With RPBE on r2SCAN+rVV10 geometries, we obtain for a shorted capacitor of polar (Pca21) Hf0.5Zr0.5O2 (001) between Mo(110) electrodes (8 cation planes thick, ordered alloy, bcc Mo strained to fit the film, abrupt single-domain model, polarization counted from cubic fluorite, with 1/2 H added for each outermost cation at its top interface, polarized away from the top interface) (remark: not checked against measurements; includes any change in the interface's reconstruction) an energy change from the stoichiometric interface (relative to H2 at 0 K, uncorrected) of -0.15 eV per H added.

Calculations on Sc-doped antipolar orthorhombic Pbca Hf0.5Zr0.5O2 with 6.25% Sc on the cation sites and 1.56% charge-compensating O vacancies on the O sites (clamped to the polar phase's (111) plane at +3% biaxial strain, in its own lowest orientation, one quasi-random Hf15Zr15Sc2O63 cell) with r2SCAN+rVV10 yield an effective coordination number of Sc of 6.2, an average bond length lav of Sc of 2.164 Å, an effective coordination number of Hf of 6.7, an average bond length lav of Hf of 2.149 Å, an effective coordination number of Zr of 6.6 and an average bond length lav of Zr of 2.162 Å.

Calculations on the reaction cyclo[C(CH2CH3)(SiI)CHCHCHCH]* → cyclo[C(CH2CH3)(Si)CHCHCHCH]* + I* on Si-terminated IrSi(011) (axes b < a < c) with harmonic transition-state theory on RPBE//rev-vdW-DF2 (remark: the saddle has no imaginary mode on a rigid slab) yield a log10 of the rate constant of the forward reaction in s⁻¹ at 200 °C of 13.0, a log10 of the rate constant of the forward reaction in s⁻¹ at 300 °C of 13.1, a log10 of the rate constant of the forward reaction in s⁻¹ at 400 °C of 13.1 and a log10(k_rev/s⁻¹) at 300 °C, per site at unit coverages of 9.8.

With ωB97M-V without VV10//ωB97X-D3(BJ), we obtain for gaseous AlHF2 (name: difluorohydridoaluminium) a total dipole moment of 1.42 D.

With r2SCAN+rVV10, we obtain for individual Mg atom on substrate-free graphene with an isolated C monovacancy (remark: this method missed its lab check) a binding energy at the most stable site, relative to the free atom (positive = bound) of 2.04 eV, an energy at the penetration transition state, referenced to the free atom of 0.78 eV, an adsorption energy at the most stable site relative to bulk Mg, negative if more stable than the bulk of -0.23 eV, an ETS for penetration vs. bulk Mg of 2.59 eV, an energy at the global minimum site vs. adatom on the pristine sheet of -1.90 eV and a ΔETS for passing through the sheet (ref. adatom on pristine sheet) of 0.92 eV.

Calculations on the reaction Si-O + H2O → Si-OH + H-O of one molecule with one Si-O bond in a-Hf2Si2O5N2 (at one 1.59 Å bond picked as typical, with the attacked Si bonded to 3 O and 1 N, and the leaving O to 2 Si at an angle of 171° to the bond) with PBE0-D3(BJ) on r2SCAN+rVV10 geometries (remark: the same calculation in r2SCAN+rVV10 missed its lab check on reaction energies; a learned potential made the glass; other bonds change too; the search is unsure in glasses with a metal; the attacked bond doesn't fully break) yield a reaction energy ΔE referenced to the isolated molecule and the bare glass, negative if favorable of 0.88 eV.

With harmonic transition-state theory on rev-vdW-DF2, we obtain for the surface reaction MoO2Cl2_ads → MoOCl2_ads + O_ads on Mo(110) with 8.0 × 10¹⁴ cm⁻² of preadsorbed Cl (1.12 nm² cell) (remark: this method missed its lab check on clean surfaces' barriers; the saddle has no imaginary mode on a rigid slab; the layer rearranges into a higher form than its reference, and a lower one may exist; may be too fast, as any rise to the separated fragments isn't counted) a decadic logarithm of the reactive sticking coefficient at 300 °C in the absence of blocking by the layer of -0.3.

With r2SCAN+rVV10//rev-vdW-DF2, we obtain for monoclinic HfF4 (remark: not checked against measurements; has imaginary modes) a harmonic formation free energy at 200 °C relative to solid Hf and gaseous F2 at 1 bar of -3.778 eV per atom, a harmonic formation free energy at 300 °C relative to solid Hf and gaseous F2 at 1 bar of -3.712 eV per atom and a harmonic formation free energy at 400 °C relative to solid Hf and gaseous F2 at 1 bar of -3.646 eV per atom.